DFT results

platinum dialuminide (I4/mmm) / HSE / electronic density of states near the Fermi level (within about 0.2 eV): 0.196 states/eV per atom / avg. Fermi velocity v_F: 11.29 10⁵ m/s
IrSbP (P2_1/c), biaxially strained by -0.8% in the (001) plane / mBJ / calculated min. direct gap: 1.268 eV
distrontium iridium tetroxide (I4/mmm) / r2SCAN+SOC / net magnetization: 0.08 μB/atom; vs experiment: Sr2IrO4 (I41/acd): saturation moment per atom 0.0071 μB (polycrystal, 5 K, weak ferromagnet, value at 70 kOe, magnetometry)
FePt (R-3m) / PBEsol+DMFT / maximum PM-phase persistent d-shell moment: 2.660 μ_B / largest equal-time local magnetic moment of any d shell: 2.853 μ_B
Mg8Ag6AlIn (I4/mmm) / PET-OMAD-S (machine-learned potential) / average volume per atom: 18.4 A^3/atom
CsRbHg4As2 (Pmm2) / HSE / calculated band-gap energy: 0.00 eV
PbLaFeSnO6 (Pc) / GGA-PBEsol (remark: not the ground state) / conduction-band effective mass: 1.51 m₀
C16Co3CrNO14 (P21/m) / r2SCAN+rVV10 / length of lattice vector a: 8.656 Å / lattice constant b: 10.51 Å / unit-cell parameter c: 11.41 Å / ρ: 2.109 g/cm^3 / mean nearest-neighbor separation: 1.224 Å / lattice parameter β (conventional cell): 90.31 °
Pb3Nb2HfO9 (P-3m1) / GGA-PBEsol / bulk modulus: 186 GPa
C20H17ClN2O4 (P1), at 4.5 GPa / HSE06+D3(BJ) (remark: doubtful) / harmonic mean of the directional hole effective masses: 2.180 m₀
lanthanum copper oxyselenide (P4/nmm) / SCAN+rVV10 / harmonic mean of the directional hole effective masses: 0.664 m₀; vs experiment: LaCuOSe (P4/nmm): hole mass 1.6 m_e (1.7e+21 carriers per cm³, 298 K, Mg-doped, degenerate p-type, epitaxial film, free-carrier absorption)
TaMoCo3Al3 (Pmm2) / HSE / calculated band-gap energy: 0.00 eV
ε-Cu3Sn (Pmmn), uniaxial strain ε = -1.2% along [010] / r²SCAN / longest Cu–X distance (X = first-shell neighbor): 2.976 Å / mean transverse strain ε_trans: 0.456 %
HCdOF (Pmn2_1) / r²SCAN / enthalpy of formation: -1.69 eV atom⁻¹
GaGeS3 (P-31m) / PET-OMAD-S+D3(BJ) (machine-learned potential) / G_H: 17.71 GPa / polycrystalline Young's modulus (Hill): 46.60 GPa / C11: 148.8 GPa / C12: 43.31 GPa / C13: 13.15 GPa / C33: 36.90 GPa
LuAuAg (I4mm) / MACE-MPA-0 (machine-learned potential) / G_H: 43.28 GPa / polycrystalline Young's modulus (Hill): 113.2 GPa / C11: 128.2 GPa / C12: 80.20 GPa / C13: 70.02 GPa / C33: 196.4 GPa
Na2MnSnSe4 (I-4) / GGA-PBEsol / length of lattice vector a: 6.831 Å / unit-cell parameter c: 9.643 Å / ρ: 3.952 g/cm^3 / mean nearest-neighbor separation: 2.589 Å
Y6Fe4AgAu (I4/mmm) / GGA-PBEsol / isotropic aggregate V_S: 1.988 km/s / elastic-constant Debye temperature T_D: 245.0 K
YRh2GaSn (P4/nmm) / MVS / electronic density of states near the Fermi level (within about 0.2 eV): 0.674 states/eV per atom
Ba3CrN3 (Cmcm) / LDA / electronic density of states near the Fermi level (within about 0.4 eV): 0.501 states/eV per atom
TiCo2PtAl2 (Amm2) / MS-B86bl (remark: doubtful: it includes the strain energy of another functional's geometry) / enthalpy of formation: -0.77 eV atom⁻¹
TiMn2Fe5 (I4/mmm) / PBEsol+DMFT / calculated band-gap energy: 0.00 eV
C8H5NiS5 (P2_1), external pressure of 1.5 GPa / rVV10 / net magnetization: 0.05 μB/atom
Fe3Cu2 (R-3m) / HISS (remark: not the ground state) / electronic density of states near the Fermi level (within about 0.2 eV): 0.252 states/eV per atom / spin polarization near the Fermi level: -23.87 % / largest single-site spin moment (m_max): 3.030 μ_B
IrCo5 (P-62m) / PBEsol+SOC / net magnetization: 1.37 μB/atom
Nb2Re2S5Te3 (P3m1), biaxially strained by +1% in the (0001) plane / BEEF-vdW / electronic density of states near the Fermi level (within about 0.4 eV): 0.803 states/eV per atom / E_strain: 1.477 meV atom⁻¹ / average in-plane stress (tensile positive): 1.042 GPa
copper germanate (R3c) / r²SCAN / ρ: 6.421 g/cm^3 / mean nearest-neighbor separation: 1.898 Å / length of lattice vector a: 5.000 Å / unit-cell parameter c: 13.20 Å; vs experiment: CuGeO3 (Pmma): density 5.1 g/cm³ (300 K)
C10H16N2O3Se4 (C2/c), on the lattice of C10H16N2O3S4 / HSE06+D3(BJ) (remark: without LO-TO splitting) / maximum zone-center phonon frequency (no LO-TO splitting): 3349 cm^-1
In2GaSbN4 (Amm2) / PET-OMat-S (machine-learned potential) / bulk modulus: 106 GPa
SrNiMnGe2 (I-4m2), biaxially strained by -1.5% in the (110) plane / r²SCAN / net magnetization: 0.65 μB/atom
Sc3InO6 (R3) / GW (G0W0 from r2SCAN) / calculated band-gap energy: 5.77 eV
Co4Cu3 (I4/mmm) / GGA-PBEsol / average volume per atom: 10.8 A^3/atom